DFT results

1. rhombohedral MnMo6Ti (R-3m, #166): DFT-PBEsol formation energy per atom -0.04 eV atom⁻¹
2. rhombohedral Bi2Ba3 (R-3c, #167): r2SCAN+rVV10 modulus of rigidity 6.1 GPa, modulus of elasticity 16.6 GPa
3. Cs5Ge2TeS6 (P21/c), (010) surface: DFT-r2SCAN surface formation energy 0.15 J/m²
4. hexagonal WTiC2 (P63/mmc, #194): DFT-r2SCAN modulus of rigidity 224.8 GPa, modulus of elasticity 546 GPa
5. rhombohedral IrFe2MnO6 (R3, #146): r2SCAN+U atomic volume 10.5 A^3/atom
6. rhombohedral Fe2CoGeTe2 (R3m, #160): DFT-r2SCAN energy lowering from the most stable collinear to a spiral spin structure 0.0 meV per magnetic atom, spin-spiral rotation angle per unit length 0 ° per nm, deviation from collinearity of the nearest mutually rotated spins in the spin spiral 0.00 deg
7. monoclinic SnCuV2 (C2/m, #12): DFT-r2SCAN magnetic moment 0.02 μB/atom
8. orthorhombic Ir2BiO7 (Imma, #74): r2SCAN+rVV10 magnetic moment 0.07 μB/atom